Calculated properties

transition-state theory on r2SCAN+rVV10 run on non-crystalline SiO2 with 4.1 surface OH groups per square nanometer, bis(ethylcyclopentadienyl)ruthenium adsorbed on a full inhibitor layer of (diethylamino)trimethylsilane (bound by SiMe3(NEt2) + H* → SiC3H9* + C4H11N; 2.8 per nm²), less one molecule per cell,, A = 1.45 nm², P = 10 Pa (remark: not checked against measurements; one patch of a glass that a learned potential made; the slab has a lower form; with estimated vibrations) finished: log10 of the equilibrium fractional coverage by the intact molecule at 250 °C, ignoring reactions = -7.3
ωB97M-V//r2SCAN+rVV10 run on non-crystalline Ta2O5 with 4.7 surface OH groups per square nanometer, reaction C3H9Si* + H2O → C3H10OSi + H* at a full inhibitor layer of (dimethylamino)trimethylsilane (bound by SiMe3(NMe2) + H* → SiC3H9* + C2H7N; 3.9 per nm²), supercell area of 1.27 nm² (remark: r2SCAN+rVV10 missed its lab check on layers' densities and losses; a higher saddle may lie on the way; one patch of a glass that a learned potential made; the slab has a lower form) finished: activation barrier from the adsorbed state = 1.86 eV, transition-state energy relative to the separated reactants = 1.10 eV